- MoPt$_{3}$ in P6$_{3}$/mmc: LDA (remark: doubtful: it includes the strain energy of another functional's geometry) formation energy -0.25 eV/atom
- half-Heusler HfIrAs in F-43m: MS0 formation energy -0.96 eV/atom
- InWN$_{3}$ in R3c: r2SCAN formation energy -0.18 eV/atom
- YNiAg in Cmcm: r2SCAN formation energy -0.28 eV/atom
- CdZn$_{2}$S$_{3}$ in Cmc2$_{1}$: TM (remark: doubtful: it includes the strain energy of another functional's geometry) formation energy -0.70 eV/atom
- AgCdSeF in P4/nmm: r2SCAN formation energy -1.05 eV/atom
- Sr$_{2}$ScAuO$_{6}$ in Fm-3m: LDA (remark: doubtful: it includes the strain energy of another functional's geometry) formation energy -2.50 eV/atom
- Sr$_{4}$TeSe$_{3}$ in R-3m: PBEsol formation energy -1.99 eV/atom
- La$_{6}$N$_{4}$TeS in C2/m: PBEsol formation energy -1.53 eV/atom
- MgRhZnGa in F-43m: HSE06 formation energy -0.42 eV/atom
- MgCd$_{4}$S$_{2}$Se$_{3}$ in R3m: r2SCAN+rVV10 formation energy -0.92 eV/atom
- LaRhCo$_{2}$ in R-3m: optB86b-vdW (remark: doubtful: it includes the strain energy of another functional's geometry) formation energy -0.12 eV/atom
- PbSn$_{2}$SSe$_{2}$ in P-3m1: PBEsol formation energy -0.47 eV/atom
- Ni$_{2}$P in Fm-3m: HSE06 (remark: doubtful: it includes the strain energy of another functional's geometry) formation energy -0.48 eV/atom; vs experiment: Ni2P (hexagonal, P-62m): formation enthalpy = -184.9 kJ/mol (298 K)
- CaRuCu$_{2}$ in R3m: PET-OMat-S (machine-learned potential) formation energy 0.20 eV/atom
- Ca4N4SeS in C2: PBEsol formation energy -1.15 eV/atom
- Ba4Ge3O10 in I4/mmm: LDA (remark: doubtful: it includes the strain energy of another functional's geometry) formation energy -2.66 eV/atom
- YAgSSe in Cmm2: HSE06 formation energy -1.49 eV/atom
- ScPdAgZn in F-43m: LAK formation energy -0.40 eV/atom
- PbSn$_{3}$Se$_{2}$S$_{2}$ in Cmmm: SOGGA11 formation energy -0.38 eV/atom
- AgAuIn$_{4}$ in P4/mmm: OFR2 (remark: doubtful: it includes the strain energy of another functional's geometry) formation energy -0.17 eV/atom
- ScRhAu2 in P4/mmm: AM05 formation energy -0.69 eV/atom
- Ba$_{3}$Sn$_{2}$PbO$_{9}$ in P-3m1: r2SCAN formation energy -2.27 eV/atom
- Al$_{2}$InGaPSb$_{3}$ in Amm2: rev-vdW-DF2 (remark: doubtful: it includes the strain energy of another functional's geometry) formation energy -0.12 eV/atom
- Al$_{2}$Ga$_{2}$P$_{2}$BiSb in Pmm2: PBEsol formation energy -0.16 eV/atom
- B$_{4}$NP$_{2}$Sb in P3m1: PET-OMat-S (machine-learned potential) formation energy 0.16 eV/atom
- CaY2Ag2Au in I4mm: optB88-vdW formation energy -0.57 eV/atom
- WNbCSn in P-6m2: HSE06 formation energy -0.14 eV/atom
- Ru$_{3}$Co$_{2}$Al$_{5}$ in P4/mmm: HSE06 formation energy -0.68 eV/atom
- VNbWC3 in I4mm: vdW-DF-C09 (remark: doubtful: it includes the strain energy of another functional's geometry) formation energy -0.36 eV/atom
- InGaS$_{2}$Se in Cm: HSE06 formation energy -0.69 eV/atom
- BaAl$_{2}$Se$_{4}$ in I422: rSCAN (remark: doubtful: it includes the strain energy of another functional's geometry) formation energy -1.52 eV/atom